Calculated properties

Calculations on acetic acid adsorbed on hydroxylated monoclinic ZrO2(001), with 7.5 bridging OH per nm² (0.93 intact molecules per nm²) with ωB97M-V//r²SCAN+rVV10 (remark: not checked against measurements; at best metastable, as a reacted form is lower in r2SCAN+rVV10) yield an adsorption energy (negative if bound) of -1.30 eV.

Calculations on the etch step (*N)2(*NH)SiF + HF(g) → (*N)(*NH)SiF2 + *NH (HF breaking the Si-N back bond (to *N)) on non-crystalline Si3N4 with surface concentrations [NH2] = 4.3 nm⁻² and [NH] = 4.3 nm⁻² (reacting Si: initial d(Si-F) = 1.61 Å, d(Si-N) = 1.70, 1.78, 1.82 Å, 1.78 Å bond broken, 1.16 nm² supercell) with rev-vdW-DF2//r²SCAN+rVV10 (remark: not checked against measurements; a proton is already shared or passed in the adsorbed state; one patch of a glass that a learned potential made; one site of one small amorphous model; the surface is metastable, as it has a lower form) yield an adsorption energy before reaction (negative if bound) of -0.78 eV.